Relaxed structures from a DFT study of W on C's site at the 30° Shockley partial in C (Fd-3m)

They can include metastable forms and reference structures, such as a clean host or a free molecule. Learned potentials proposed many of the starting structures, and made any amorphous part.

The host after the guest has left (C576), relaxed in r2SCAN:
576
Lattice="13.4648 -12.3769 0.6472 12.7765 12.3769 -0.4994 0 0 10.0687" pbc="T T T"
C 7.85 5.914 -0.178
C 10.81 3.852 -0.054
C 16.621 4.379 -0.064
C 12.251 5.911 -0.053
C 16.608 5.911 -0.079
C 9.322 6.426 -0.116
C 18.053 6.428 -0.122
C 9.332 7.975 -0.107
C 9.4 1.783 -0.02
C 13.775 1.8 0.024
C 10.846 2.31 -0.012
C 15.212 2.319 0.005
C 15.18 3.859 -0.033
C 12.263 4.369 -0.041
C 13.706 6.423 -0.048
C 13.712 7.963 -0.037
C 10.805 8.492 -0.048
C 15.164 8.471 -0.044
C 10.837 10.042 0.001
C 15.188 10.01 -0.01
C 12.317 10.552 0.027
C 8.114 -0.292 0.137
C 12.396 -0.261 0.097
C 9.505 0.238 0.081
C 13.83 0.256 0.082
C 8.138 -1.853 0.209
C 16.841 -1.792 0.187
C 18.367 -4.376 0.311
C 6.732 -3.942 0.314
C 6.731 -2.455 0.305
C 5.277 -4.431 0.378
C 19.832 -3.855 0.374
C 19.824 -2.3 0.351
C 3.848 -1.861 0.466
C 21.312 -1.816 0.506
C 21.311 -0.328 0.531
C 3.886 -0.283 0.555
C 2.509 0.251 0.616
C 2.632 1.816 0.738
C 25.867 -0.257 0.763
C 24.436 0.284 0.804
C 4.13 2.316 0.803
C 4.16 3.861 0.864
C 21.693 2.367 0.99
C 21.691 3.906 1.008
C 5.64 4.355 0.979
C 7.113 6.441 1.044
C 20.307 0.367 1.098
C 20.277 1.858 1.081
C 8.604 3.842 1.14
C 18.794 4.398 1.121
C 18.783 5.924 1.114
C 6.024 -0.437 1.202
C 7.181 1.744 1.157
C 8.636 2.295 1.19
C 17.388 2.33 1.223
C 13 3.855 1.23
C 17.356 3.869 1.184
C 10.066 4.366 1.18
C 14.447 4.37 1.222
C 10.056 5.915 1.165
C 14.434 5.908 1.208
C 11.519 6.428 1.197
C 15.882 6.421 1.19
C 11.528 7.975 1.211
C 15.885 7.954 1.196
C 12.994 8.482 1.23
C 11.655 0.252 1.342
C 16.024 0.263 1.333
C 11.591 1.795 1.273
C 15.957 1.806 1.267
C 13.035 2.314 1.267
C 13.03 10.024 1.27
C 14.491 10.538 1.273
C 11.748 -10.528 1.382
C 13.209 -10.022 1.383
C 13.242 -8.478 1.429
C 14.703 -7.972 1.446
C 13.232 -3.856 1.447
C 13.198 -2.316 1.417
C 10.284 -1.814 1.423
C 14.643 -1.8 1.412
C 10.224 -0.271 1.366
C 14.584 -0.257 1.352
C 18.974 -0.234 1.376
C 7.344 0.202 1.354
C 10.355 -7.953 1.47
C 10.353 -6.422 1.481
C 14.711 -6.428 1.468
C 11.8 -5.907 1.462
C 16.173 -5.92 1.5
C 11.786 -4.371 1.455
C 16.163 -4.372 1.493
C 8.883 -3.88 1.498
C 17.624 -3.855 1.533
C 8.857 -2.344 1.467
C 17.599 -2.305 1.492
C 19.064 -1.77 1.528
C 19.111 -6.457 1.621
C 7.454 -5.934 1.562
C 7.447 -4.416 1.558
C 6.005 -1.91 1.551
C 20.58 -4.371 1.682
C 4.553 -3.918 1.659
C 4.569 -2.394 1.672
C 22.066 -3.873 1.769
C 22.077 -2.306 1.818
C 4.737 0.212 1.793
C 23.579 -1.791 1.91
C 1.797 -0.27 1.851
C 0.392 0.263 1.885
C 23.734 -0.215 2.07
C 4.865 1.764 2.059
C 22.4 1.928 2.243
C 6.384 2.246 2.305
C 6.382 3.822 2.288
C 20.96 4.431 2.29
C 7.85 5.919 2.34
C 19.537 2.379 2.368
C 19.519 3.902 2.356
C 7.855 4.354 2.357
C 16.624 4.377 2.45
C 16.61 5.911 2.436
C 9.319 6.436 2.402
C 18.056 6.428 2.392
C 9.327 7.996 2.412
C 9.391 1.782 2.5
C 13.778 1.8 2.538
C 18.121 1.828 2.483
C 10.842 2.308 2.506
C 15.216 2.317 2.518
C 10.808 3.852 2.462
C 15.182 3.858 2.481
C 12.263 4.369 2.476
C 12.25 5.912 2.463
C 13.707 6.424 2.469
C 13.715 7.965 2.48
C 10.803 8.499 2.466
C 15.17 8.474 2.472
C 10.833 10.047 2.51
C 15.202 10.015 2.505
C 12.328 10.55 2.54
C 13.929 -10.543 2.623
C 12.403 -0.26 2.609
C 16.765 -0.247 2.616
C 9.466 0.24 2.611
C 13.838 0.256 2.593
C 18.194 0.285 2.593
C 22.526 0.495 2.592
C 11.074 -9.969 2.678
C 15.394 -10.032 2.651
C 15.427 -8.489 2.705
C 11.085 -8.448 2.71
C 12.531 -7.948 2.7
C 12.532 -6.414 2.716
C 13.984 -5.907 2.721
C 9.614 -4.383 2.744
C 13.97 -4.368 2.715
C 11.054 -3.861 2.714
C 15.423 -3.856 2.73
C 11.022 -2.323 2.683
C 15.389 -2.313 2.695
C 8.116 -1.835 2.731
C 12.458 -1.803 2.662
C 16.841 -1.791 2.707
C 8.022 -0.301 2.664
C 16.898 -7.989 2.756
C 8.18 -6.432 2.792
C 16.907 -6.439 2.777
C 9.626 -5.912 2.753
C 18.375 -5.931 2.844
C 18.368 -4.372 2.83
C 6.713 -3.899 2.835
C 6.698 -2.354 2.826
C 5.274 -4.422 2.894
C 19.834 -3.848 2.897
C 19.84 -2.267 2.876
C 3.884 -1.86 2.982
C 21.331 -1.895 3.024
C 3.992 -0.302 3.063
C 2.558 0.247 3.12
C 25.933 -0.26 3.27
C 24.57 0.273 3.305
C 2.645 1.812 3.251
C 4.136 2.309 3.317
C 4.163 3.859 3.379
C 21.678 2.484 3.5
C 21.677 3.964 3.529
C 5.642 4.355 3.495
C 20.262 1.914 3.585
C 18.789 4.399 3.641
C 18.782 5.924 3.631
C 7.114 6.443 3.562
C 7.159 1.737 3.684
C 8.629 2.289 3.709
C 17.377 2.335 3.742
C 8.6 3.84 3.658
C 13 3.855 3.745
C 17.351 3.872 3.702
C 10.065 4.365 3.695
C 14.447 4.37 3.737
C 10.055 5.915 3.68
C 14.433 5.908 3.724
C 11.519 6.429 3.712
C 15.881 6.42 3.705
C 11.528 7.975 3.725
C 15.883 7.952 3.714
C 12.995 8.482 3.746
C 11.659 0.252 3.849
C 11.593 1.796 3.787
C 15.948 1.808 3.784
C 13.035 2.314 3.781
C 13.032 10.025 3.784
C 14.494 10.538 3.79
C 11.801 -10.508 3.896
C 13.234 -10.007 3.9
C 13.254 -8.466 3.946
C 13.197 -2.315 3.933
C 10.286 -1.814 3.934
C 14.638 -1.8 3.929
C 10.231 -0.27 3.873
C 14.574 -0.257 3.868
C 18.909 -0.197 3.925
C 7.269 0.201 3.939
C 16.004 0.263 3.852
C 20.218 0.45 3.861
C 14.709 -7.965 3.965
C 10.359 -7.929 3.989
C 10.356 -6.409 4
C 14.715 -6.423 3.986
C 11.803 -5.9 3.98
C 16.175 -5.917 4.018
C 11.787 -4.368 3.973
C 16.163 -4.37 4.011
C 8.883 -3.881 4.01
C 13.232 -3.854 3.964
C 8.859 -2.344 3.979
C 17.597 -2.301 4.013
C 19.112 -6.456 4.138
C 7.453 -5.935 4.072
C 7.447 -4.417 4.065
C 17.625 -3.853 4.052
C 19.062 -1.752 4.056
C 22.529 0.505 4.122
C 20.579 -4.366 4.203
C 4.549 -3.921 4.181
C 4.559 -2.401 4.208
C 5.98 -1.907 4.162
C 22.06 -3.856 4.304
C 22.068 -2.267 4.342
C 23.585 -1.785 4.415
C 1.807 -0.27 4.37
C 4.659 0.218 4.378
C 0.399 0.264 4.401
C 5.969 -0.435 4.527
C 23.774 -0.223 4.499
C 21.277 0.094 4.607
C 4.843 1.774 4.589
C 22.45 1.949 4.657
C 6.376 2.257 4.825
C 6.379 3.825 4.806
C 20.954 4.434 4.819
C 19.514 2.379 4.915
C 19.51 3.909 4.889
C 7.854 4.354 4.875
C 7.85 5.916 4.856
C 9.321 6.432 4.917
C 18.052 6.429 4.909
C 9.33 7.987 4.93
C 9.4 1.783 5.014
C 18.095 1.835 5.008
C 10.846 2.311 5.021
C 15.208 2.32 5.035
C 10.81 3.853 4.978
C 15.177 3.86 4.998
C 12.263 4.369 4.992
C 16.618 4.38 4.967
C 12.25 5.912 4.979
C 16.607 5.912 4.952
C 13.706 6.423 4.985
C 13.712 7.963 4.997
C 10.805 8.495 4.979
C 15.165 8.47 4.99
C 10.839 10.042 5.021
C 15.189 10.009 5.025
C 13.932 -10.543 5.142
C 12.394 -0.26 5.127
C 16.724 -0.247 5.14
C 9.506 0.238 5.115
C 13.826 0.257 5.111
C 18.129 0.287 5.123
C 13.772 1.801 5.055
C 12.32 10.552 5.055
C 11.09 -9.955 5.179
C 15.396 -10.034 5.17
C 15.428 -8.49 5.222
C 11.092 -8.44 5.224
C 12.535 -7.943 5.217
C 12.534 -6.413 5.234
C 13.984 -5.907 5.24
C 13.968 -4.369 5.233
C 11.052 -3.86 5.232
C 15.419 -3.857 5.247
C 11.019 -2.322 5.201
C 15.381 -2.316 5.212
C 8.139 -1.853 5.243
C 12.454 -1.803 5.179
C 16.825 -1.794 5.225
C 8.114 -0.292 5.171
C 16.899 -7.991 5.273
C 8.176 -6.425 5.321
C 16.907 -6.44 5.294
C 9.624 -5.91 5.274
C 9.611 -4.381 5.264
C 18.366 -4.374 5.349
C 6.732 -3.942 5.349
C 6.731 -2.456 5.339
C 18.374 -5.932 5.361
C 5.276 -4.431 5.41
C 19.833 -3.848 5.418
C 19.819 -2.287 5.412
C 3.848 -1.861 5.503
C 3.886 -0.283 5.596
C 21.322 -1.825 5.657
C 2.509 0.251 5.658
C 25.879 -0.255 5.784
C 24.457 0.284 5.804
C 2.632 1.816 5.777
C 4.13 2.315 5.84
C 4.16 3.861 5.9
C 21.29 -0.303 5.987
C 21.678 2.369 6.011
C 21.683 3.908 6.038
C 5.64 4.354 6.014
C 7.114 6.437 6.079
C 6.024 -0.438 6.238
C 7.181 1.743 6.191
C 20.219 1.889 6.169
C 8.636 2.294 6.224
C 8.604 3.841 6.174
C 17.343 3.881 6.221
C 10.067 4.365 6.212
C 18.78 4.421 6.16
C 10.057 5.912 6.197
C 14.433 5.909 6.242
C 18.776 5.936 6.15
C 11.52 6.427 6.229
C 15.88 6.422 6.223
C 11.529 7.974 6.243
C 15.884 7.954 6.23
C 11.59 1.796 6.307
C 15.936 1.811 6.303
C 13.033 2.314 6.301
C 17.362 2.345 6.262
C 12.999 3.856 6.263
C 14.445 4.371 6.255
C 12.993 8.482 6.263
C 13.026 10.026 6.303
C 14.486 10.538 6.309
C 11.76 -10.525 6.411
C 13.216 -10.02 6.418
C 14.632 -1.801 6.447
C 10.224 -0.271 6.4
C 14.56 -0.256 6.387
C 18.818 -0.224 6.416
C 7.345 0.202 6.388
C 11.655 0.253 6.375
C 15.978 0.264 6.372
C 13.245 -8.476 6.464
C 10.354 -7.952 6.505
C 14.704 -7.971 6.483
C 10.352 -6.421 6.518
C 14.711 -6.428 6.503
C 11.8 -5.907 6.498
C 16.171 -5.922 6.536
C 11.784 -4.372 6.491
C 16.158 -4.376 6.528
C 8.882 -3.879 6.535
C 13.229 -3.857 6.482
C 8.857 -2.343 6.503
C 13.193 -2.317 6.451
C 17.575 -2.314 6.531
C 10.284 -1.814 6.457
C 7.451 -5.93 6.601
C 7.446 -4.413 6.596
C 17.616 -3.86 6.57
C 6.006 -1.91 6.587
C 19.02 -1.77 6.569
C 20.124 0.399 6.624
C 19.111 -6.458 6.656
C 20.583 -4.378 6.721
C 4.553 -3.918 6.693
C 4.568 -2.394 6.707
C 22.071 -3.886 6.827
C 4.736 0.211 6.829
C 22.096 -2.352 6.88
C 23.596 -1.821 6.932
C 1.781 -0.271 6.894
C 0.362 0.261 6.926
C 23.712 -0.256 7.029
C 22.324 0.276 7.077
C 4.864 1.763 7.095
C 22.386 1.846 7.213
C 6.383 2.245 7.34
C 6.382 3.819 7.322
C 20.959 4.419 7.328
C 19.502 2.45 7.413
C 19.5 3.937 7.398
C 7.855 4.35 7.392
C 7.851 5.911 7.374
C 9.323 6.423 7.437
C 18.052 6.434 7.43
C 9.333 7.969 7.45
C 9.392 1.781 7.534
C 18.084 1.846 7.519
C 10.843 2.308 7.54
C 10.808 3.851 7.497
C 15.177 3.861 7.518
C 12.262 4.369 7.51
C 16.617 4.383 7.487
C 12.251 5.912 7.497
C 16.606 5.915 7.472
C 13.706 6.424 7.503
C 13.713 7.965 7.514
C 10.806 8.487 7.501
C 15.169 8.473 7.507
C 10.84 10.032 7.546
C 15.199 10.015 7.54
C 12.398 -0.26 7.647
C 9.466 0.24 7.646
C 13.827 0.257 7.632
C 18.08 0.276 7.619
C 13.772 1.801 7.575
C 15.207 2.321 7.556
C 12.315 10.547 7.577
C 13.916 -10.548 7.662
C 11.048 -10.014 7.697
C 15.387 -10.035 7.689
C 11.069 -8.473 7.741
C 15.423 -8.492 7.741
C 12.521 -7.964 7.733
C 11.053 -3.862 7.749
C 11.021 -2.324 7.719
C 15.375 -2.32 7.731
C 12.455 -1.804 7.698
C 16.815 -1.797 7.743
C 8.023 -0.301 7.699
C 16.699 -0.248 7.659
C 16.897 -7.991 7.792
C 8.182 -6.438 7.832
C 12.525 -6.424 7.751
C 16.906 -6.44 7.812
C 9.626 -5.915 7.789
C 13.978 -5.914 7.757
C 9.614 -4.385 7.781
C 13.964 -4.373 7.751
C 15.415 -3.861 7.765
C 8.116 -1.835 7.766
C 18.375 -5.932 7.878
C 5.272 -4.419 7.93
C 18.369 -4.371 7.864
C 6.713 -3.898 7.871
C 19.844 -3.845 7.929
C 6.698 -2.354 7.861
C 19.838 -2.277 7.912
C 3.881 -1.86 8.017
C 21.384 -1.798 8.118
C 3.986 -0.303 8.099
C 2.546 0.245 8.155
C 20.243 0.421 8.228
C 25.857 -0.262 8.31
C 21.582 -0.232 8.311
C 24.436 0.267 8.34
C 2.639 1.81 8.287
C 4.133 2.307 8.351
C 4.161 3.857 8.414
C 21.677 2.386 8.524
C 5.641 4.352 8.529
C 20.25 1.902 8.588
C 21.688 3.91 8.555
C 7.113 6.436 8.595
C 7.159 1.736 8.718
C 8.629 2.288 8.744
C 8.6 3.838 8.693
C 17.349 3.878 8.741
C 10.066 4.361 8.731
C 18.786 4.413 8.68
C 10.057 5.908 8.716
C 18.779 5.931 8.671
C 11.52 6.426 8.749
C 15.88 6.421 8.742
C 15.882 7.952 8.749
C 18.948 -0.217 8.838
C 11.592 1.796 8.824
C 15.943 1.809 8.824
C 13.034 2.314 8.819
C 17.372 2.34 8.779
C 13 3.856 8.782
C 14.446 4.371 8.774
C 14.432 5.908 8.76
C 11.53 7.972 8.763
C 12.994 8.482 8.782
C 13.026 10.026 8.821
C 14.488 10.538 8.824
C 11.745 -10.542 8.931
C 13.204 -10.026 8.935
C 10.231 -0.27 8.909
C 14.566 -0.257 8.913
C 11.658 0.252 8.886
C 15.991 0.263 8.896
C 13.237 -8.483 8.981
C 10.351 -7.956 9.02
C 14.7 -7.974 8.999
C 10.352 -6.424 9.034
C 14.708 -6.43 9.02
C 11.798 -5.91 9.015
C 11.784 -4.373 9.008
C 16.16 -4.374 9.044
C 8.883 -3.881 9.045
C 13.229 -3.859 9
C 8.859 -2.344 9.014
C 13.194 -2.318 8.97
C 17.592 -2.304 9.039
C 10.286 -1.814 8.969
C 14.634 -1.802 8.967
C 7.269 0.2 8.973
C 7.455 -5.938 9.107
C 16.171 -5.921 9.052
C 7.448 -4.417 9.1
C 17.623 -3.855 9.083
C 19.058 -1.763 9.065
C 19.111 -6.46 9.172
C 20.581 -4.38 9.234
C 4.548 -3.921 9.217
C 4.558 -2.401 9.243
C 5.98 -1.906 9.196
C 22.066 -3.885 9.333
C 22.086 -2.348 9.376
C 1.787 -0.272 9.4
C 4.658 0.218 9.41
C 0.362 0.261 9.435
C 23.589 -1.821 9.463
C 5.969 -0.435 9.559
C 23.691 -0.257 9.589
C 22.279 0.274 9.626
C 4.843 1.773 9.622
C 22.367 1.838 9.747
C 6.379 3.824 9.84
C 20.965 4.412 9.846
C 6.376 2.257 9.859
C 19.544 2.36 9.913
C 19.524 3.894 9.908
C 7.854 4.353 9.909
C 18.126 1.827 10.029
C 18.216 0.291 10.11
C 13.914 -10.548 10.175
C 11.039 -10.02 10.217
C 15.388 -10.037 10.202
C 11.019 -2.323 10.236
C 15.388 -2.314 10.246
C 12.455 -1.804 10.216
C 16.772 -0.249 10.16
C 11.066 -8.476 10.258
C 15.423 -8.494 10.255
C 12.519 -7.965 10.25
C 16.896 -7.993 10.307
C 8.181 -6.437 10.349
C 12.525 -6.424 10.268
C 16.905 -6.442 10.328
C 9.625 -5.916 10.306
C 13.98 -5.913 10.273
C 9.611 -4.384 10.297
C 13.967 -4.371 10.267
C 11.051 -3.862 10.266
C 15.421 -3.858 10.281
C 18.373 -5.935 10.394
